DFT results

ωB97M-V//ωB97X-D3(BJ) predicts that the gas-phase dissociation Sn(NEtMe)4 → Sn(NEtMe)3 + NEtMe (remark: not checked against measurements) has a bond dissociation energy at 0 K of 2.49 eV.